DFT results

- 4H-silicon carbide, Ge substitutional on C, polytype 4H, C h-site, defect charge +2, spin 2S = 2, no carrier-phonon scattering, orientational average: PBEsol (partly with r²SCAN force constants) + T-matrix and Boltzmann transport (remark: the same calculation in r2SCAN missed its lab check on dopants that give free carriers; the defect's scattering is probably a little low; leaves out scattering by the defect's spin or reorientation; rough, as its electronic state depends on the k-points; the force constants are rough; sensitive to a small gap between the defect's levels) lattice thermal conductivity at 300 K (1e17 defects/cm³) 416 W/(m K), lattice thermal conductivity at 300 K (1e18 defects/cm³) 364 W/(m K), lattice thermal conductivity at 300 K (1e19 defects/cm³) 231 W/(m K), lattice thermal conductivity at 300 K (1e20 defects/cm³) 89.4 W/(m K)
- Si-rich a-SiN:H with 13 at.% H (Si<sub>52</sub>N<sub>56</sub>H<sub>16</sub> model), reaction Si-Si + HF → Si-F + H-Si of one molecule with one Si-Si bond, at one 2.6 Å bond picked for a low transition state, with the attacked Si bonded to 2 N and 2 Si, and the leaving Si to 1 N and 3 Si at angles of 109°, 112° and 126° to the bond, at the transition state: r²SCAN+rVV10 (remark: the glass is a bond-switching model) imaginary wavenumber with the rest of the glass held still 680 cm-1, distance from the attacked Si to the leaving Si 2.88 Å, distance from the attacked Si to the molecule's F 2.08 Å, distance from the molecule's F to the transferred H 1.12 Å, distance from the leaving Si to the transferred H 1.89 Å
- gas-phase reaction [Zn(NH2)2]2 → 2 Zn(NH2)2: a collision-limit estimate on ωB97M(2)//PBE0-D3(BJ) (remark: not checked against measurements) log10 of an upper bound on the high-pressure rate constant in s⁻¹ (200 °C) 3.3, log10 of an upper bound on the high-pressure rate constant in s⁻¹ (300 °C) 6.1, log10 of an upper bound on the high-pressure rate constant in s⁻¹ (400 °C) 8.0
- gas-phase reaction HfCp2Br2 → HfCp2Br + Br: ωB97M-V//PBE0-D3(BJ) (remark: not checked against measurements) bond dissociation enthalpy at 298 K 374.8 kJ/mol, Gibbs energy of reaction at 298 K and 1 bar 332 kJ/mol, Gibbs energy of reaction at 500 K and 1 bar 302 kJ/mol, Gibbs energy of reaction at 700 K and 1 bar 273 kJ/mol
- 2H-MoTe2 (space group P63/mmc), Hf on Mo's site, with the pure elements as reservoirs: r²SCAN+rVV10 with HSE06 band edges (remark: not checked against measurements) formation energy with Fermi level in mid gap -0.98 eV, most stable charge with Fermi level in mid gap -1 e
- wurtzite Al0.75Sc0.25N with In on 4.17% of the cation sites, stress-free, one quasi-random Al34Sc12In2N48 cell, uniform polarization reversal through the layered hexagonal structure: LDA (remark: not checked against measurements) switching barrier 103.9 meV per formula unit, energy of the reversed state relative to the start, with the dopants left in place 6.5 meV per formula unit, spontaneous polarization (half the charge switched along c) 117.7 μC/cm²
- gaseous TeH(OMe)⁻, doublet, anion of: hydrido(methoxo)tellurium: ωB97X-D3(BJ) zero-point energy 1.232 eV, lowest harmonic wavenumber 122 cm-1, highest harmonic wavenumber 2910 cm-1
- pre-reactive complex for the protonolysis reaction MoOF<sub>4</sub> + CH<sub>3</sub>OH → MoO(CH<sub>3</sub>O)F<sub>3</sub> + HF in the gas phase, 2S+1 = 1: PBE0-D3(BJ)//ωB97X-D3(BJ) (remark: not checked against measurements) enthalpy at 298 K relative to the separated reactants -69.0 kJ/mol
- P21/c monoclinic ZrO<sub>2</sub> with 6.25% La and 3.12% Ti cation-site substitution and 1.56% compensating O-site vacancies, unstressed, disorder represented by a single Zr<sub>29</sub>La<sub>2</sub>TiO<sub>63</sub> quasirandom cell: r²SCAN+rVV10 (remark: not checked against measurements) mean optical permittivity 4.88
- Co(0001), with a full layer of H in fcc hollows, band of the in-plane vibration of H bonded to three Co (the 4th highest in wavenumber of 4 such; 6 modes per cell), simulation cell of 0.8 nm²: PBEsol (remark: such values missed their lab check in r2SCAN+rVV10) harmonic wavenumber (intensity-weighted mean) 925 cm-1
- Ga (space group Cmcm): r2SCAN (remark: not checked against measurements; the lattice has imaginary phonons at 295 K in one or more functionals) electron-phonon coupling constant λ 1.04, transport electron-phonon coupling constant λ_tr (along a) 1.00, transport electron-phonon coupling constant λ_tr (along b) 0.903, transport electron-phonon coupling constant λ_tr (along c) 1.02, logarithmic average phonon energy ω_log 8.42 meV [experiment: Ga (Cmce): electron–phonon coupling constant = 0.42 (empirical value)]
- gas-phase ion-pair dissociation e⁻ + CrOBr<sub>3</sub> → CrBr<sub>3</sub>⁺ + O⁻ + e⁻: PBE0-D3(BJ)//ωB97X-D3(BJ) (remark: not checked against measurements; a ground state's spin is unsure) thermochemical threshold energy at 0 K 12.10 eV
- amorphous phase of In-Ga-Zn-O with 4:2:3 cation stoichiometry, O atom (neighbours Ga at 1.94 Å (which has 5 O), Ga at 2.00 Å (5 O), In at 2.18 Å (5 O), In at 2.22 Å (6 O)), defect-free, melt-quenched sample 1: HSE06 ΔSCF on r²SCAN geometries (remark: not checked against measurements; a learned potential made the glass) core-level O 1s binding-energy shift (relative to its element's mean in the defect-free film) 0.05 eV
- ZrSi (zirconium monosilicide) (space group No. 63), interstitial Zr: PBEsol + transition-state theory with r²SCAN vibrations (remark: the same calculation in r2SCAN missed its lab check on diffusion in compounds; its lowest form is Zr on Si's site plus Si interstitial; a lower path may exist) log10 of the defect's own diffusion coefficient in cm²/s at 300 °C (along a) -13.9
- cubic SrTiO3 (space group Pm-3m), Cr on Ti's site: HSE06 distance from the Cr atom to its nearest neighbour, O (charge +2) 1.66 Å, displacement of the Cr atom from the lattice site (charge +2) 0.20 Å, distance from the Cr atom to its nearest neighbour, O (charge +1) 1.74 Å, displacement of the Cr atom from the lattice site (charge +1) 0.12 Å, distance from the Cr atom to its nearest neighbour, O (charge 0) 1.89 Å, displacement of the Cr atom from the lattice site (charge 0) 0.00 Å
- gas-phase reaction TiI4 + NH3 → TiI3(NH2) + HI: CCSD(T)//PBE0-D3(BJ) (remark: not checked against measurements; the barrier from the reactants' complex may be much higher) activation enthalpy at 298 K (one step, from separated reactants) 67.6 kJ/mol